Computed values

At the non-spin-polarized r²SCAN+rVV10//rev-vdW-DF2 level, the reaction SiH* → H* + Si* on NiSi(010) (remark: the same calculation in rev-vdW-DF2 missed its lab check; these minima needn't be the lowest) shows an E$_{TS}$ − E$_{min}$, with min the local minimum just before the transition state of 0.012 eV and a reverse activation barrier from the local minimum immediately after the transition state of 0.404 eV.